We ran r²SCAN+rVV10//rev-vdW-DF2 on Pt(CH2)_ads → Pt_ads + CH2_ads on platinum (111) (remark: the same calculation in rev-vdW-DF2 missed its lab check) and found that its activation barrier from the adsorbed reactant is 0.79 eV.

We ran optB88-vdW//rev-vdW-DF2 on TiF2_ads → TiF_ads + F_ads on aluminum-terminated Al3Ti(110) (remark: the same calculation in rev-vdW-DF2 missed its lab check) and found that its activation barrier from the adsorbed reactant is 1.08 eV.

We ran r²SCAN+rVV10//rev-vdW-DF2 on splitting of chemisorbed CH3C(CH2)N into adsorbed CH3CCH2 and a nitrogen adatom on Al-terminated θ-CuAl2(001) (remark: the same calculation in rev-vdW-DF2 missed its lab check) and found that its activation barrier from the adsorbed reactant is 1.34 eV.

We ran rev-vdW-DF2 on the elementary step Si2H6_ad → 2 SiH3_ad on Mo(110) with a Si precoverage of 10.7 × 10¹⁴ atoms/cm² (supercell area of 1.12 nm²) (remark: this method missed its lab check on clean surfaces' barriers) and found that its activation barrier from the adsorbed reactant is 0.69 eV, its reverse activation barrier from the separately adsorbed products is 1.97 eV and its energy of the transition state relative to the gas-phase reactant is 0.29 eV.

When the reaction C6H6* → cyclo[CCHCHCHCHCH]* + H* on Rh(211) is calculated with optB88-vdW//rev-vdW-DF2 (remark: the same calculation in rev-vdW-DF2 missed its lab check), the activation barrier from the adsorbed reactant is 1.05 eV and the energy of the transition state relative to the gas-phase reactant is -1.36 eV.

We ran RPBE//rev-vdW-DF2 on the dissociation of adsorbed CHNH into adsorbed CH and NH on the Si-terminated (112) surface of tetragonal MoSi2 and found that its activation barrier from the adsorbed reactant is 0.80 eV.

We ran r²SCAN+rVV10//rev-vdW-DF2 on the reaction C2* → 2 C* on Si-terminated ZrSi2(021) (axes c < a < b) (remark: the same calculation in rev-vdW-DF2 missed its lab check; a much lower path may exist) and found that its activation barrier from the adsorbed reactant is 2.36 eV.

We ran rev-vdW-DF2 on the dissociation of SiH3Cl* into SiH3* and Cl* on the Si-terminated TiSi(210) surface (lattice parameters b < c < a) (remark: this method missed its lab check) and found that its activation barrier from the adsorbed reactant is 0.05 eV and its energy of the transition state relative to the gas-phase reactant is -1.40 eV.

When the reaction SiF* → F* + Si* on Si-terminated C54-TiSi2(111) is calculated with rev-vdW-DF2 (remark: this method missed its lab check; the surface itself rearranges), the activation barrier from the adsorbed reactant is 0.95 eV.

When the reaction Ru(dmbd)* → Ru* + dmbd* on Al-terminated RuAl(100) (dmbd: 2,3-dimethylbutadiene) is calculated with RPBE//rev-vdW-DF2 (remark: DFT didn't follow the whole path), the activation barrier from the adsorbed reactant is 1.52 eV.

We ran RPBE//rev-vdW-DF2 on the elementary step *SiH3 → *SiH2 + *H over Sc/Si-terminated ScSi(010) (lattice parameters ordered c < a < b) and found that its activation barrier from the adsorbed reactant is 0.41 eV.

When the CH2CCH* → CH2C* + CH* step on ruthenium/silicon-terminated CsCl-type RuSi(110) is calculated with rev-vdW-DF2 (remark: this method missed its lab check), the activation barrier from the adsorbed reactant is 0.88 eV.

When CH3N(CH3)CH2CH2NCH3_ads → CH3N(CH3)CH2CH2NCH2_ads + H_ads on silicon-terminated CoSi2(111) is calculated with r²SCAN+rVV10//rev-vdW-DF2 (remark: the same calculation in rev-vdW-DF2 missed its lab check), the activation barrier from the adsorbed reactant is 1.34 eV.

We ran r²SCAN+rVV10//rev-vdW-DF2 on the dissociation of adsorbed CH2NH into adsorbed CH2 and NH on the Si-terminated NbSi2(10-12) surface (remark: the same calculation in rev-vdW-DF2 missed its lab check; the surface itself rearranges) and found that its activation barrier from the adsorbed reactant is 1.01 eV and its energy of the transition state relative to the gas-phase reactant is -1.09 eV.

We ran rev-vdW-DF2 on CH3N(CH3)CH2CHN(CH3)CH3_ads → CH3N(CH3)CH2CHN(CH2)CH3_ads + H_ads on silicon-terminated NiSi2(111) (remark: this method missed its lab check) and found that its activation barrier from the adsorbed reactant is 1.05 eV.

We ran RPBE//rev-vdW-DF2 on SiHCl2* dissociation to SiHCl* + Cl* on the CoSi(100) surface exposing both Co and Si and found that its activation barrier from the adsorbed reactant is 0.20 eV.

We ran r²SCAN+rVV10//rev-vdW-DF2 on the surface reaction SiH3Cl* → SiH3* + Cl* on the Ni-terminated δ-Ni2Si(100) surface (axes b < a < c) (remark: the same calculation in rev-vdW-DF2 missed its lab check; the barrier may be too low, as DFT didn't follow the whole path; it probably has a faster way to split) and found that its activation barrier from the adsorbed reactant is 0.62 eV and its energy of the transition state relative to the gas-phase reactant is -1.50 eV.

When AlBrI_ads → AlBr_ads + I_ads on aluminum-terminated Al3Ta(110) is calculated with RPBE//rev-vdW-DF2, the activation barrier from the adsorbed reactant is 0.50 eV.

We ran RPBE//rev-vdW-DF2 on the reaction CHNH2* → CHNH* + H* on Si-terminated tetragonal WSi2(112) (remark: the surface itself rearranges) and found that its activation barrier from the adsorbed reactant is 0.79 eV.

When the reaction CH3CH(CH3)CH3* → CH3C(CH3)CH3* + H* on Ru(0001) is calculated with rev-vdW-DF2 (remark: this method missed its lab check), the activation barrier from the adsorbed reactant is 0.79 eV and the energy of the transition state relative to the gas-phase reactant is 0.26 eV.

When breakdown of CFC(O)CCO already adsorbed on copper (111) into CFCO* and CCO* is calculated with r²SCAN+rVV10//rev-vdW-DF2 (remark: the same calculation in rev-vdW-DF2 missed its lab check), the activation barrier from the adsorbed reactant is 0.57 eV.

When breakdown of CH3C(CH)O already adsorbed on iridium (211) into CH3CO* and CH* is calculated with optB88-vdW//rev-vdW-DF2 (remark: the same calculation in rev-vdW-DF2 missed its lab check), the activation barrier from the adsorbed reactant is 1.09 eV.

We ran r²SCAN+rVV10//rev-vdW-DF2 on the reaction BN(C(CH3)(NCH(CH3)2))(CH(CH3)2)* → iPr-amd* + B* on Co(0001) (iPr-amd: N,N'-diisopropylacetamidinate) (remark: the same calculation in rev-vdW-DF2 missed its lab check) and found that its activation barrier from the adsorbed reactant is 1.90 eV.

We ran optB88-vdW//rev-vdW-DF2 on MoNBr3* dissociation to MoNBr2* and Br* on the Mo/N termination of β-Mo2N(001) (remark: the same calculation in rev-vdW-DF2 missed its lab check; the barrier may be far too high, as the path may not begin at the reactant's lowest pose) and found that its activation barrier from the adsorbed reactant is 0.31 eV.